Relaxed structures from a DFT study of these cases:
- a Si vacancy with added 3 H near the interface of HfO2/SiO2 on Si(001)
- a Si vacancy near the interface of HfO2/SiO2 on Si(001)

They can include metastable forms and reference structures, such as a clean host or a free molecule. Learned potentials proposed many of the starting structures, and made any amorphous part.

A periodic cell (H7Hf33O130Si121, charge +1), relaxed in r2SCAN:
291
Lattice="10.8885 0 0 0 10.8885 0 1.0762 -0.3654 37.9438" pbc="T T T"
O 2.87 2.731 0.141
O 8.334 8.114 0.195
Si 9.479 9.268 0.23
Si 4.051 3.855 0.254
Si 2.024 7.044 0.338
Si 1.606 1.733 0.39
Si 4.126 9.386 0.381
Si 7.533 1.798 0.527
Si 7.217 6.968 0.467
Si 9.207 3.579 0.569
Si 0.264 8.145 1.506
Si 2.848 0.049 1.58
Si 5.697 2.778 1.615
Si 8.505 0.023 1.682
Si 3.049 5.464 1.69
Si 5.652 8.196 1.716
Si 0.118 2.764 1.831
Si 8.329 5.38 1.767
Si 4.297 1.376 2.937
Si 1.584 4.158 3.038
Si 9.808 6.793 2.959
Si 1.549 9.527 2.962
Si 7.057 9.575 3.012
Si 6.947 4.096 3.123
Si 4.362 6.802 3.097
Si 9.801 1.292 3.165
Si 2.953 2.735 4.339
Si 8.431 8.167 4.333
Si 5.652 0.028 4.354
Si 8.367 2.703 4.413
Si 0.236 5.49 4.41
Si 2.929 8.186 4.356
Si 5.666 5.46 4.497
Si 0.276 10.829 4.458
Si 1.632 1.364 5.742
Si 9.755 4.094 5.739
Si 4.3 9.541 5.726
Si 7.006 1.357 5.756
Si 4.273 4.077 5.768
Si 1.585 6.845 5.757
Si 7.084 6.828 5.754
Si 9.761 9.492 5.768
Si 2.96 0.006 7.128
Si 8.39 -0.008 7.091
Si 0.24 2.717 7.084
Si 5.655 2.728 7.108
Si 2.933 5.463 7.113
Si 8.421 5.459 7.129
Si 5.69 8.18 7.083
Si 0.227 8.156 7.153
Si 9.761 1.36 8.441
Si 7.03 4.082 8.448
Si 4.332 1.363 8.476
Si 1.556 4.124 8.456
Si 4.299 6.833 8.452
Si 9.76 6.809 8.528
Si 1.584 9.53 8.493
Si 7.049 9.519 8.453
Si 5.697 -0.025 9.8
Si 11.077 -0.015 9.837
Si 2.943 2.737 9.8
Si 8.398 2.721 9.797
Si 5.717 5.482 9.824
Si 11.108 5.434 9.885
Si 2.972 8.181 9.861
Si 8.382 8.186 9.871
Si 4.149 4.302 11.032
Si 7.052 1.33 11.129
Si 1.576 1.373 11.112
Si 9.693 4.084 11.204
Si 1.586 6.827 11.211
Si 7.013 6.841 11.244
Si 4.374 9.536 11.202
Si 9.695 9.563 11.274
H 6.091 2.292 11.759
Si 2.995 0.07 12.434
Si 11.06 2.655 12.452
Si 8.388 5.502 12.592
Si 11.109 8.194 12.618
Si 8.278 0.014 12.708
Si 2.976 5.501 12.65
Si 5.686 8.191 12.652
H 6.21 3.431 13.374
H 5.291 1.976 13.548
Si 1.535 4.028 13.731
Si 1.672 9.616 13.778
Si 9.761 1.338 13.942
Si 9.748 6.837 13.984
Si 4.197 1.172 14.124
Si 4.261 6.915 14.061
Si 7.127 4.283 14.16
Si 6.982 9.512 14.182
Si 2.58 2.51 15.144
Si 10.983 5.206 15.117
Si 0.522 0.182 15.2
Si 8.776 2.997 15.257
Si 3.234 8.708 15.27
Si 5.866 5.848 15.396
Si 5.056 10.282 15.38
Si 8.25 7.912 15.508
O 1.461 1.436 15.665
O 9.93 4.077 15.731
O 7.001 6.926 15.854
H 0.909 5.839 16.177
O 3.012 3.369 16.444
O 8.207 2.199 16.556
O 11.182 10.212 16.574
O 2.428 8.57 16.714
O 5.084 5.469 16.765
H 5.353 10.657 16.791
O 8.941 8.159 16.975
Si 1.267 9.349 17.576
O 6.463 3.585 17.847
Si 7.842 2.75 18.044
Si 2.569 3.415 18.007
O 10.018 5.945 17.978
O 1.049 4.013 18.118
Si 5.304 4.675 18.154
Si 9.772 7.529 18.238
O 11.207 8.272 18.31
O 9.2 3.516 18.53
O 2.671 1.924 18.591
O 3.819 4.237 18.665
Si 10.479 4.539 18.678
O 1.995 10.286 18.667
O 7.398 1.552 19.002
O 5.96 5.583 19.314
Si 2.069 0.771 19.539
O 8.962 7.744 19.647
O 11.447 1.268 19.886
O 6.649 10.092 19.987
O 10.701 4.814 20.238
Si 7.513 0.565 20.27
O 9.114 0.285 20.414
Si 6.385 5.204 20.837
O 2.93 0.584 20.883
Si 10.376 1.046 21.053
O 7.824 4.537 21.096
Si 9.179 8.009 21.243
Hf 5.986 8.823 21.33
O 5.275 4.169 21.446
O 6.382 6.682 21.524
O 10.363 8.966 21.567
O 7.075 1.219 21.668
O 3.243 5.767 21.664
O 10.028 2.438 21.886
Hf 9.706 4.481 21.854
O 4.136 8.241 21.871
O 9.306 6.601 22.096
O 1.539 7.708 22.146
O 7.848 8.601 22.072
O 2.846 3.149 22.17
Si 3.878 4.377 22.2
O 11.014 0.289 22.337
Si 3.003 7.197 22.369
O 5.368 10.3 22.586
Hf 3.148 1.043 22.802
Hf 0.681 9.242 23.122
O 11.287 4.828 23.152
O 2.569 9.965 23.29
Hf 7.573 6.661 23.354
Hf 6.571 0.86 23.555
O 4.898 1.976 23.596
O 1.58 1.819 23.731
O 6.463 5.026 23.819
O 3.828 4.614 23.855
Hf 10.425 1.547 23.962
O 8.402 1.999 24.007
O 8.853 4.88 23.955
O 3.337 7.222 24.044
O 5.867 7.635 24.045
Hf 4.422 9.208 24.137
Hf 1.837 3.835 24.179
Hf 10.424 6.044 24.742
O 11.456 7.837 24.657
O 10.625 10.609 24.734
O 8.728 7.47 24.799
O 6.211 10.156 24.899
Hf 7.494 3.62 25.014
Hf 5.03 5.936 24.985
O 3.707 0.346 25.054
O 10.992 3.082 25.258
O 1.373 5.488 25.472
O 6.577 1.681 25.556
Hf 4.536 2.212 25.73
O 2.708 3.017 25.9
O 5.579 4.022 25.927
Hf 2.147 7.326 26.01
O 3.707 8.781 26.035
O 6.695 6.277 26.32
O 3.751 6.034 26.508
O 8.593 9.778 26.528
O 9.782 6 26.614
Hf 6.807 -0.242 26.765
O 1.445 0.783 26.847
Hf 8.289 7.596 26.792
Hf 10.511 10.428 26.788
O 7.988 3.764 26.906
O 1.269 9.126 26.867
Hf 3.009 10.483 26.905
O 9.915 1.461 27.03
Hf 0.928 2.722 27.157
O 4.683 0.891 27.352
O 6.489 8.813 27.557
Hf 6.5 4.921 27.89
O 9.963 7.949 28.025
O 1.934 6.909 28.07
O 7.259 1.135 28.195
O 10.381 3.917 28.204
O 2.232 3.795 28.318
Hf 8.867 2.5 28.375
O 4.896 3.665 28.445
Hf 3.367 5.477 28.488
O 8.012 6.176 28.55
Hf 9.945 5.858 28.751
O 5.214 6.388 28.846
O 2.76 9.724 28.862
O 10.611 10.339 28.872
Hf 0.825 8.517 28.972
Hf 5.589 1.882 29.2
O 0.917 1.87 29.346
O 7.289 3.474 29.402
Hf 5.759 8.327 29.386
O 5.399 10.48 29.652
O 3.721 1.507 29.898
O 11.061 6.94 30.114
Hf 2.35 2.971 30.196
O 9.269 1.885 30.272
O 2.9 5.115 30.378
O 7.375 8.202 30.366
Hf 3.596 10.362 30.514
Hf 10.891 0.494 30.579
O 9.528 4.668 30.74
O 4.395 8.469 30.886
O 0.917 9.366 30.88
O 5.846 2.499 31.234
Hf 7.92 3.245 31.387
O 1.936 0.861 31.603
O 1.049 3.692 31.649
Si 7.703 8.408 31.933
Si 10.571 4.507 31.953
O 3.496 3.382 32.067
O 7.066 4.929 32.072
Hf 11.156 7.868 32.123
O 9.164 7.85 32.205
O 9.874 0.092 32.272
O 2.387 7.213 32.254
O 7.45 9.957 32.302
Hf 2.507 5.186 32.448
Si 4.824 2.597 32.504
O 7.803 1.713 32.633
O 11.227 5.816 32.621
O 3.204 9.838 32.695
O 6.494 7.593 32.754
Si 8.4 0.248 32.91
O 4.252 1.119 32.89
O 4.717 5.944 32.941
Hf 4.05 7.954 32.946
Si 2.739 0.475 32.986
O 9.757 3.592 33.061
Si 6.367 5.94 33.084
O 5.438 3.313 33.837
O 11.201 8.715 33.922
O 1.919 0.776 34.312
O 2.425 5.194 34.416
O 8.257 0.06 34.536
O 7.18 5.836 34.5
Si 9.977 3.438 34.715
O 3.409 7.619 34.812
O 11.502 2.883 35.068
O 9.256 7.465 35.241
O 3.483 2.539 35.333
O 8.787 2.51 35.259
O 9.633 4.91 35.279
Si 10.755 8.134 35.345
Si 1.951 1.958 35.427
Si 5.11 2.795 35.358
Si 2.436 6.452 35.423
Si 7.808 1.239 35.539
O 6.195 1.569 35.523
Si 8.482 6.058 35.454
O 11.821 6.982 35.741
O 5.44 3.807 36.602
O 10.804 9.227 36.586
O 1.86 1.271 36.9
O 2.874 5.88 36.89
O 8.158 0.771 37.043
O 7.863 5.993 36.962
H 5.856 9.592 37.119
H 10.787 3.653 37.198
O 4.12 7.883 37.862

A periodic cell (H7Hf33O130Si121, charge +3), relaxed in r2SCAN:
291
Lattice="10.8885 0 0 0 10.8885 0 1.0762 -0.3654 37.9438" pbc="T T T"
O 2.842 2.766 0.197
Si 4.028 3.88 0.217
O 8.317 8.141 0.249
Si 9.461 9.286 0.193
Si 2.01 7.056 0.295
Si 1.581 1.754 0.366
Si 7.203 6.979 0.438
Si 4.113 9.413 0.351
Si 7.524 1.823 0.485
Si 9.2 3.61 0.534
Si 0.252 8.161 1.525
Si 2.836 0.072 1.585
Si 5.684 2.802 1.625
Si 8.483 0.049 1.692
Si 3.028 5.484 1.706
Si 5.633 8.219 1.712
Si 0.089 2.788 1.834
Si 8.322 5.392 1.771
Si 4.275 1.403 2.928
Si 1.561 4.174 3.026
Si 9.786 6.815 2.954
Si 1.531 9.555 2.96
Si 7.038 9.59 2.999
Si 6.927 4.124 3.122
Si 4.34 6.833 3.091
Si 9.777 1.319 3.167
Si 5.634 0.055 4.355
Si 8.341 2.731 4.426
Si 2.932 2.755 4.358
Si 0.213 5.507 4.42
Si 2.907 8.213 4.37
Si 8.406 8.185 4.352
Si 0.253 -0.036 4.472
Si 5.64 5.485 4.508
Si 9.722 4.118 5.74
Si 4.281 9.576 5.721
Si 1.599 1.39 5.759
Si 6.982 1.379 5.759
Si 4.25 4.101 5.774
Si 1.564 6.864 5.76
Si 7.053 6.854 5.773
Si 9.736 9.516 5.778
Si 2.942 0.03 7.144
Si 8.36 0.015 7.112
Si 5.635 2.745 7.12
Si 11.088 2.754 7.1
Si 2.906 5.486 7.122
Si 8.393 5.473 7.15
Si 5.647 8.216 7.1
Si 11.09 8.176 7.162
Si 4.298 1.402 8.489
Si 9.73 1.37 8.465
Si 1.532 4.131 8.454
Si 6.991 4.108 8.466
Si 4.291 6.847 8.455
Si 9.737 6.826 8.535
Si 1.567 9.545 8.495
Si 7.033 9.54 8.481
Si 5.633 -0.001 9.848
Si 2.906 2.786 9.79
Si 8.367 2.77 9.848
Si 5.661 5.505 9.819
Si 11.065 0.001 9.853
Si 11.093 5.454 9.884
Si 2.944 8.187 9.858
Si 8.355 8.186 9.897
Si 7.23 1.139 11.089
Si 1.586 1.379 11.104
Si 4.251 4.178 11.119
Si 9.712 4.101 11.229
Si 1.573 6.834 11.221
Si 6.997 6.815 11.248
Si 4.35 9.505 11.223
Si 9.695 9.556 11.273
H 5.133 3.24 11.874
Si 2.975 0.052 12.452
Si 11.085 2.657 12.47
Si 2.973 5.51 12.6
Si 8.386 5.49 12.623
Si 11.102 8.177 12.627
Si 5.685 8.166 12.672
Si 8.314 -0.024 12.809
H 5.395 1.796 13.374
H 6.383 3.248 13.393
Si 1.576 4.036 13.725
Si 1.683 9.569 13.78
Si 9.822 1.337 13.969
Si 9.771 6.808 13.998
Si 4.267 1.138 14.079
Si 4.258 6.872 14.057
Si 7.179 4.212 14.181
Si 6.981 9.456 14.219
Si 2.66 2.517 15.116
Si 11.042 5.196 15.149
Si 0.583 0.157 15.215
Si 8.84 2.985 15.312
Si 3.252 8.672 15.291
Si 5.87 5.783 15.393
Si 5.064 10.266 15.399
Si 8.272 7.858 15.529
O 1.578 1.388 15.592
O 10.01 4.052 15.753
O 7.034 6.843 15.807
H 0.97 5.86 16.184
O 3.043 3.362 16.427
O 8.258 2.165 16.578
O 11.225 10.217 16.589
O 2.436 8.547 16.715
O 5.085 5.439 16.757
H 5.366 10.669 16.799
O 8.944 8.123 16.983
Si 1.288 9.33 17.604
O 6.504 3.583 17.8
Si 2.593 3.386 18.003
O 10.048 5.919 17.958
Si 7.867 2.736 18.066
O 1.078 3.995 18.101
Si 5.331 4.647 18.156
Si 9.786 7.495 18.255
O 11.215 8.25 18.299
O 2.683 1.88 18.541
O 9.23 3.499 18.529
O 3.85 4.191 18.657
Si 10.511 4.521 18.688
O 2.025 10.254 18.684
O 7.384 1.55 19.009
O 5.983 5.562 19.301
Si 2.097 0.757 19.543
O 8.971 7.711 19.646
O 0.587 1.258 19.872
O 6.667 10.075 19.974
O 10.732 4.811 20.237
Si 7.531 0.545 20.269
O 9.138 0.284 20.368
Si 6.404 5.195 20.834
O 2.968 0.586 20.872
Si 10.392 1.038 21.035
O 7.844 4.525 21.073
Si 9.192 7.998 21.244
Hf 5.998 8.818 21.333
O 5.292 4.161 21.434
O 6.402 6.675 21.509
O 10.381 8.958 21.536
O 7.109 1.191 21.67
O 3.258 5.757 21.651
O 4.147 8.231 21.85
O 10.04 2.431 21.863
Hf 9.719 4.472 21.854
O 9.321 6.592 22.094
O 1.551 7.699 22.129
O 7.865 8.595 22.068
O 2.863 3.139 22.157
Si 3.894 4.368 22.191
O 11.021 0.279 22.32
Si 3.015 7.187 22.353
O 5.374 10.298 22.58
Hf 3.167 1.038 22.803
O 11.3 4.822 23.141
Hf 0.694 9.232 23.104
O 2.578 9.958 23.274
Hf 7.583 6.657 23.35
Hf 6.584 0.85 23.556
O 4.915 1.973 23.59
O 1.589 1.814 23.717
O 3.84 4.606 23.845
O 6.474 5.021 23.81
Hf 10.435 1.539 23.946
O 8.865 4.87 23.941
O 8.413 1.997 23.998
O 3.347 7.215 24.03
O 5.875 7.632 24.027
Hf 4.428 9.202 24.128
Hf 1.848 3.829 24.167
O 11.466 7.83 24.641
Hf 10.434 6.037 24.732
O 10.634 10.604 24.719
O 8.739 7.464 24.791
O 6.214 10.148 24.894
O 3.712 0.345 25.04
Hf 7.505 3.614 25.005
Hf 5.037 5.932 24.973
O 10.998 3.077 25.243
O 1.381 5.481 25.463
O 6.588 1.674 25.553
Hf 4.545 2.213 25.721
O 2.715 3.012 25.89
O 5.588 4.02 25.92
Hf 2.152 7.322 25.995
O 3.711 8.778 26.023
O 6.7 6.275 26.309
O 3.759 6.031 26.498
O 8.6 9.772 26.516
O 9.788 5.991 26.604
Hf 6.816 -0.249 26.758
O 1.447 0.782 26.84
Hf 8.294 7.592 26.78
Hf 10.516 10.427 26.77
O 7.992 3.758 26.901
O 1.271 9.122 26.852
Hf 3.012 10.482 26.887
O 9.918 1.459 27.018
Hf 0.928 2.72 27.137
O 4.682 0.893 27.345
O 6.499 8.805 27.55
Hf 6.501 4.918 27.876
O 9.968 7.94 28.014
O 1.929 6.899 28.057
O 7.26 1.126 28.192
O 10.383 3.909 28.201
O 2.232 3.788 28.31
Hf 8.867 2.494 28.36
O 4.894 3.66 28.436
Hf 3.368 5.473 28.47
O 8.016 6.168 28.541
Hf 9.948 5.853 28.73
O 5.213 6.383 28.839
O 2.762 9.713 28.843
O 10.611 10.333 28.86
Hf 0.829 8.514 28.951
Hf 5.586 1.876 29.179
O 0.915 1.863 29.346
O 7.284 3.465 29.393
Hf 5.764 8.319 29.371
O 5.39 10.464 29.638
O 3.723 1.499 29.901
O 11.057 6.942 30.112
Hf 2.349 2.964 30.18
O 9.26 1.877 30.27
O 2.894 5.119 30.369
O 7.379 8.202 30.36
Hf 3.588 10.351 30.492
Hf 10.887 0.489 30.563
O 9.521 4.658 30.739
O 4.395 8.459 30.883
O 0.93 9.364 30.867
O 5.851 2.481 31.229
Hf 7.918 3.235 31.365
O 1.936 0.858 31.603
O 1.051 3.691 31.643
Si 10.572 4.504 31.942
Si 7.702 8.411 31.925
O 3.498 3.384 32.057
O 7.069 4.919 32.072
Hf 11.151 7.861 32.084
O 9.161 7.856 32.218
O 9.876 0.085 32.27
O 2.382 7.215 32.253
O 7.442 9.959 32.304
Hf 2.504 5.187 32.417
Si 4.822 2.595 32.485
O 11.223 5.815 32.615
O 7.81 1.721 32.655
O 6.492 7.591 32.747
O 3.215 9.84 32.698
Si 8.402 0.247 32.896
O 4.248 1.134 32.924
O 4.714 5.941 32.938
Hf 4.054 7.956 32.916
Si 2.742 0.473 32.977
O 9.767 3.59 33.065
Si 6.363 5.939 33.064
O 5.433 3.322 33.825
O 11.215 8.707 33.908
O 1.92 0.776 34.311
O 2.412 5.187 34.407
O 8.261 0.058 34.535
O 7.175 5.838 34.495
Si 9.977 3.442 34.701
O 3.417 7.621 34.815
O 11.497 2.89 35.089
O 8.796 2.516 35.286
Si 5.104 2.797 35.326
O 9.633 4.909 35.292
O 9.26 7.467 35.261
Si 10.765 8.127 35.314
Si 1.945 1.965 35.403
O 3.481 2.542 35.366
Si 8.481 6.057 35.424
Si 2.437 6.455 35.387
Si 7.805 1.247 35.509
O 6.193 1.585 35.533
O 11.832 6.997 35.771
O 5.426 3.816 36.59
O 10.792 9.234 36.571
O 1.844 1.283 36.897
O 2.876 5.875 36.876
O 8.132 0.773 37.036
O 7.861 6 36.952
H 5.833 9.618 37.087
H 10.815 3.709 37.189
O 4.101 7.907 37.879

A periodic cell (H7Hf33O130Si121, net moment 1 μB), relaxed in r2SCAN:
291
Lattice="10.8885 0 0 0 10.8885 0 1.0762 -0.3654 37.9438" pbc="T T T"
O 2.85 2.73 0.122
O 8.314 8.111 0.177
Si 9.459 9.266 0.242
Si 4.031 3.854 0.266
Si 1.589 1.733 0.398
Si 2.001 7.044 0.355
Si 4.101 9.384 0.393
Si 7.51 1.794 0.544
Si 7.197 6.968 0.476
Si 9.18 3.575 0.582
Si 0.239 8.143 1.518
Si 2.824 0.048 1.589
Si 5.671 2.776 1.623
Si 8.482 0.017 1.692
Si 3.026 5.461 1.699
Si 5.629 8.193 1.721
Si 0.098 2.763 1.834
Si 8.305 5.38 1.775
Si 4.27 1.376 2.95
Si 1.558 4.157 3.05
Si 9.782 6.791 2.974
Si 1.526 9.527 2.973
Si 7.032 9.57 3.024
Si 6.919 4.095 3.13
Si 4.338 6.801 3.107
Si 9.78 1.291 3.173
Si 8.401 8.162 4.346
Si 5.627 0.026 4.359
Si 2.926 2.735 4.351
Si 8.339 2.7 4.414
Si 0.209 5.488 4.42
Si 2.906 8.186 4.363
Si 5.639 5.456 4.506
Si 0.254 10.83 4.47
Si 9.719 4.087 5.745
Si 4.279 9.544 5.733
Si 1.604 1.369 5.761
Si 6.98 1.355 5.766
Si 4.244 4.077 5.783
Si 1.562 6.844 5.764
Si 7.053 6.823 5.772
Si 9.734 9.491 5.776
Si 2.946 0.015 7.137
Si 8.362 -0.014 7.099
Si 5.632 2.724 7.118
Si 11.086 2.721 7.092
Si 8.387 5.445 7.142
Si 2.9 5.467 7.117
Si 5.654 8.18 7.091
Si 11.089 8.155 7.153
Si 4.309 1.374 8.503
Si 9.726 1.352 8.458
Si 1.525 4.11 8.454
Si 6.995 4.076 8.478
Si 4.286 6.822 8.46
Si 9.735 6.801 8.526
Si 1.567 9.53 8.486
Si 7.025 9.509 8.466
Si 5.686 -0.025 9.814
Si 11.063 -0.025 9.835
Si 8.355 2.7 9.824
Si 2.911 2.778 9.784
Si 5.651 5.47 9.819
Si 2.94 8.179 9.848
Si 11.08 5.435 9.88
Si 8.364 8.166 9.879
Si 1.573 1.378 11.084
Si 4.192 4.213 11.148
Si 7.09 1.244 11.189
Si 9.674 4.067 11.2
Si 1.546 6.844 11.213
Si 6.984 6.802 11.229
Si 4.356 9.522 11.191
Si 9.713 9.523 11.275
H 6.194 2.051 12.04
H 4.957 3.342 12.063
Si 3.002 0.092 12.412
Si 11.068 2.655 12.441
Si 8.322 5.432 12.592
Si 2.931 5.56 12.585
Si 5.684 8.177 12.636
Si 11.094 8.171 12.61
Si 8.349 -0.049 12.698
H 6.176 3.185 13.665
Si 1.553 4.046 13.698
Si 1.684 9.611 13.754
Si 9.787 1.332 13.939
Si 4.266 1.226 14.029
Si 9.72 6.783 13.961
Si 4.258 6.902 14.044
Si 7.111 4.201 14.225
Si 7.014 9.486 14.153
Si 2.635 2.534 15.082
Si 10.996 5.185 15.1
Si 0.57 0.195 15.174
Si 3.276 8.739 15.237
Si 8.817 2.98 15.278
Si 5.101 10.338 15.301
Si 5.859 5.828 15.385
Si 8.249 7.878 15.483
O 1.543 1.433 15.62
O 9.982 4.046 15.768
O 6.997 6.902 15.853
H 0.915 5.854 16.146
O 3.052 3.363 16.416
O 8.265 2.166 16.587
O 11.224 10.254 16.575
H 5.397 -0.142 16.705
O 2.485 8.624 16.702
O 5.079 5.472 16.77
O 8.948 8.136 16.956
Si 1.299 9.364 17.553
O 6.505 3.597 17.834
Si 7.873 2.75 18.046
Si 2.601 3.394 17.971
O 10.048 5.937 17.983
O 1.084 4 18.114
Si 5.323 4.664 18.138
Si 9.8 7.526 18.206
O 11.236 8.267 18.264
O 2.687 1.899 18.558
O 9.227 3.512 18.558
O 3.849 4.196 18.661
Si 10.515 4.529 18.665
O 1.994 10.265 18.704
O 7.404 1.575 19.027
O 5.965 5.569 19.316
Si 2.086 0.771 19.529
O 9.003 7.748 19.633
O 0.584 1.29 19.893
O 6.668 10.102 19.993
O 10.737 4.806 20.234
Si 7.534 0.574 20.275
O 9.135 0.292 20.415
Si 6.392 5.201 20.834
O 2.95 0.605 20.88
Si 10.397 1.055 21.05
O 7.835 4.548 21.111
Si 9.2 8.009 21.227
Hf 6 8.825 21.322
O 5.288 4.167 21.458
O 6.383 6.681 21.521
O 10.37 8.974 21.578
O 7.101 1.216 21.682
O 3.258 5.775 21.667
Hf 9.729 4.489 21.835
O 10.041 2.441 21.894
O 4.149 8.25 21.884
O 9.327 6.604 22.09
O 7.861 8.592 22.056
O 2.851 3.16 22.178
Si 3.889 4.382 22.203
O 1.551 7.713 22.151
O 11.037 0.297 22.336
Si 3.015 7.203 22.372
O 5.389 10.299 22.587
Hf 3.155 1.051 22.796
Hf 0.692 9.25 23.123
O 11.297 4.834 23.154
Hf 7.585 6.657 23.339
O 2.582 9.973 23.29
Hf 6.581 0.862 23.559
O 4.907 1.977 23.596
O 1.591 1.826 23.737
O 6.473 5.029 23.824
O 3.838 4.62 23.859
Hf 10.435 1.555 23.957
O 8.412 2.003 24.017
O 8.863 4.884 23.957
O 3.346 7.226 24.047
O 5.88 7.636 24.044
Hf 4.435 9.21 24.132
Hf 1.846 3.841 24.181
Hf 10.43 6.05 24.74
O 11.463 7.844 24.66
O 10.631 10.616 24.733
O 8.731 7.472 24.795
O 6.219 10.158 24.904
Hf 7.506 3.626 25.015
Hf 5.041 5.942 24.987
O 3.717 0.351 25.06
O 10.999 3.086 25.26
O 1.379 5.495 25.475
O 6.584 1.685 25.56
Hf 4.544 2.215 25.731
O 2.717 3.022 25.904
O 5.589 4.027 25.931
Hf 2.155 7.331 26.011
O 3.715 8.786 26.034
O 6.699 6.285 26.326
O 3.759 6.038 26.509
O 8.6 9.783 26.529
O 9.787 6.007 26.613
Hf 6.815 -0.235 26.769
O 1.452 0.787 26.847
Hf 8.295 7.6 26.789
Hf 10.519 10.434 26.788
O 7.995 3.77 26.909
O 1.276 9.131 26.869
Hf 3.017 10.487 26.906
O 9.921 1.465 27.035
Hf 0.934 2.726 27.159
O 4.69 0.897 27.356
O 6.493 8.822 27.56
Hf 6.506 4.925 27.892
O 9.968 7.955 28.024
O 1.944 6.916 28.072
O 7.265 1.141 28.2
O 10.387 3.924 28.204
O 2.236 3.8 28.319
Hf 8.873 2.506 28.379
O 4.901 3.672 28.447
Hf 3.373 5.481 28.491
O 8.018 6.182 28.551
Hf 9.95 5.864 28.753
O 5.219 6.394 28.849
O 2.766 9.732 28.866
O 10.615 10.344 28.871
Hf 0.829 8.522 28.976
Hf 5.593 1.889 29.205
O 0.919 1.876 29.344
O 7.293 3.479 29.404
Hf 5.758 8.334 29.389
O 5.404 10.491 29.659
O 3.722 1.515 29.896
O 11.067 6.944 30.112
Hf 2.35 2.977 30.199
O 9.275 1.892 30.274
O 2.902 5.119 30.378
O 7.373 8.205 30.367
Hf 3.601 10.371 30.52
Hf 10.893 0.498 30.582
O 9.528 4.676 30.737
O 4.396 8.477 30.887
O 0.913 9.37 30.883
O 5.843 2.51 31.235
Hf 7.921 3.253 31.393
O 1.935 0.866 31.6
O 1.046 3.697 31.648
Si 7.702 8.408 31.935
Si 10.568 4.512 31.954
O 3.492 3.386 32.068
O 7.062 4.936 32.068
Hf 11.156 7.874 32.134
O 9.163 7.848 32.198
O 9.871 0.097 32.27
O 2.385 7.219 32.253
O 7.451 9.957 32.302
Si 4.821 2.603 32.508
Hf 2.505 5.191 32.455
O 7.798 1.712 32.622
O 11.226 5.822 32.62
O 3.198 9.842 32.694
O 6.491 7.596 32.755
Si 8.398 0.251 32.913
O 4.249 1.119 32.878
O 4.713 5.949 32.938
Si 2.735 0.48 32.988
Hf 4.045 7.958 32.955
O 9.747 3.598 33.056
Si 6.363 5.943 33.086
O 5.432 3.318 33.841
O 11.185 8.725 33.924
O 1.91 0.78 34.307
O 2.425 5.201 34.416
O 8.249 0.067 34.535
O 7.172 5.836 34.499
Si 9.968 3.441 34.718
O 3.401 7.62 34.811
O 11.494 2.886 35.057
O 8.773 2.513 35.246
O 9.243 7.468 35.231
O 3.473 2.54 35.318
O 9.625 4.916 35.272
Si 1.941 1.96 35.431
Si 5.1 2.798 35.366
Si 2.427 6.455 35.433
Si 10.741 8.14 35.352
Si 7.798 1.242 35.547
O 6.185 1.57 35.515
Si 8.471 6.061 35.462
O 11.808 6.982 35.722
O 5.427 3.809 36.606
O 10.792 9.225 36.591
O 1.848 1.27 36.896
O 2.855 5.884 36.895
O 8.149 0.776 37.044
O 7.85 5.993 36.962
H 5.827 9.589 37.127
H 10.745 3.634 37.198
O 4.095 7.882 37.862
